formula  system  method  remark  Al 2p3/2 XPS peak position on a binding-energy scale zeroed at the adsorbate-free surface's vacuum level and calibrated with one measured line [eV]
clean (0001)-oriented α-Al2O3 surface  surface Al atom (bonded to 3 O, and to Cl of the adsorbate; 0.6 Å above the adsorbate-free surface's top heavy atom; one of 2 alike) beside reacted SiH2Cl2 (split into SiH2 (on O) and 2 × Cl (on Al)), coverage 0.73 per nm²  HSE06 ΔSCF on r²SCAN+rVV10 geometries  its lab check passed, but had no case like this; its calibration, in a metal, may not carry over; other products may be lower  78.39